DFT results

monoclinic GaBaN (C2/m, monoclinic) by hybrid DFT (HSE06) → density ρ 5.13 g/cm^3, decomposition energy (negative if stable) 56 meV/atom
orthorhombic Ni5HfO10B2 (Pnma, orthorhombic) by r2SCAN+U → density ρ 6.17 g/cm^3, decomposition energy (negative if stable) -2 meV/atom
monoclinic calcium thiocyanate (Ca(SCN)2) (C2/c, monoclinic) by r2SCAN+rVV10 → density ρ 2.21 g/cm^3, decomposition energy (negative if stable) 186 meV/atom, cohesive energy per atom 5.30 eV atom⁻¹
rhombohedral InAg8La7O16 (R-3m, rhombohedral) by B3LYP → density ρ 5.87 g/cm^3, decomposition energy (negative if stable) 30 meV/atom